DFT results

## ScMnNi4 in F-43m
r2SCAN meta-GGA results
magnetization M: 0.9 μB per atom

## Mg$_2$Ti$_3$ in Cmcm
r2SCAN meta-GGA results
remark: the magnetic order is undecided
magnetization M: 0.0 μB per atom

## NiTiSiO$_5$ in Pnma
r2SCAN meta-GGA results
calculated band gap: 2.6 eV

## SrMgTe$_2$ in P$\bar{3}$m1
r²SCAN+rVV10 results
bulk modulus: 43 GPa

## Ra$_2$LaMoO$_6$ in C2/m
HSE06 hybrid DFT results
formation energy from the elements: -2.7 eV atom⁻¹

## Mn$_3$Co$_2$Ge$_5$ in C2
r2SCAN meta-GGA results
formation energy from the elements: 0.0 eV atom⁻¹

## NbV$_3$Cr$_4$Al$_4$ in P$\bar{3}$m1
r2SCAN meta-GGA results
calculated band gap: 0.0 eV

## MnCoB in Pnma
r2SCAN meta-GGA results
elastic shear modulus: 129 GPa
Young's modulus E: 320 GPa

## Ta$_5$Ge in P2$_1$
r2SCAN meta-GGA results
calculated band gap: 0.0 eV

## CrAuAl2 in Pmn21, no spin
r2SCAN meta-GGA results
calculated band gap: 0.0 eV

## Pb$_4$OSe$_3$(211) surface in Pm$\bar{3}$m
r²SCAN+rVV10 results
remark: perhaps lowered by a distortion
surface energy σ: 0.2 J m-2

## Mo12Mn12C5 in F-43m
r2SCAN meta-GGA results
bulk modulus: 176 GPa

## HfNi$_4$As$_4$ in P$\bar{6}$m2
r²SCAN+rVV10 results
magnetization M: 0.0 μB per atom

## ZrMn2Ir3 in P-3m1
r2SCAN meta-GGA results
largest atomic magnetic moment: 3.77 μ_B
saturation magnetisation μ_0M_s: 0.04 T
magnitude of the spin polarisation P at the Fermi energy: 20 %
magnetic energy difference ΔE = E$_{other}$ − E$_{FM}$ (lowest-energy other order): -137 meV per magnetic atom

## Y$_4$CoPd$_{11}$ in I4/mmm
r2SCAN meta-GGA results
formation energy from the elements: -0.8 eV atom⁻¹

## ZrMoN$_2$ in P6$_3$/mmc
r2SCAN meta-GGA results
volume: 11 Å³/atom